DFT results

Within transition-state theory on rev-vdW-DF2//r²SCAN+rVV10, the reaction [C4H9S]* + MoCl5 → Cl* + [C4H9S]MoCl4 at a full inhibitor layer of butanethiol (bound by BuSH + OH* → C4H9S* + H2O; 3.8 per nm²), less one molecule per cell, on disordered RuO2/Ru(0001) with 3.8 OH nm⁻², a stand-in for ruthenium's native oxide (in-plane cell area 1.57 nm², pressure of the gas 10 Pa) (remark: not checked against measurements; from a constrained structure, not a true saddle; its electronic state is in doubt; one patch of a glass that a learned potential made; the reference layer relaxed to a lower form; with estimated vibrations) is found to have a log10 of the reaction probability per collision (400 °C) of -1.2.

Tricarbonyl(2,3-dimethylbutadiene)ruthenium adsorbed on amorphous Al2O3 with 7.2 F per nm² (1.11 nm² cell, gas at 10 Pa) was studied in transition-state theory on HSE06-D3(BJ)//r²SCAN+rVV10 (remark: not checked against measurements; one patch of a glass that a learned potential made; the slab has a lower form), where its log10 of the equilibrium fractional coverage by the intact molecule, ignoring reactions (250 °C) equals -3.5.